First-principles data

Q: What does SevenNet-l3i5 (machine-learned potential) give for Na2SnTeO6 in R3?
A: The polycrystalline shear modulus in the Voigt-Reuss-Hill approximation is 30.37 GPa, the VRH Young's modulus is 79.16 GPa, the elastic modulus C11 is 180.3 GPa, the elastic modulus C12 is 84.62 GPa, the elastic modulus C13 is 21.91 GPa and the elastic modulus C33 is 73.75 GPa.